Computed values

Within PBE0, In4AlP3As2 (space group Imm2) (on the lattice of Ga4AlP3As2) is found to have a calculated band gap of 2.15 eV.
Within HSE06+D3, BiZnPTe (space group R-3m) ((0001) biaxial strain, ε = -0.5%) is found to have a calculated band gap of 0.90 eV.
Within HSE, RuCo4Ni5 (space group P3m1) is found to have a calculated band gap of 0.00 eV.
Within r2SCAN+D3(BJ), mercuric selenide (space group Pnma) is found to have a calculated band gap of 1.18 eV. Experimentally, HgSe (F-43m) has a band gap of 0.0 eV (zero-gap material).